At the r2SCAN meta-GGA level, planar-constrained layered-hexagonal Al0.75Sc0.25N:As (As on 8.33% of anion sites) (fully relaxed, single Al36Sc12N44As4 SQS) (remark: not checked against measurements) shows an a-axis lattice constant of 3.454 Å and a c of 4.458 Å.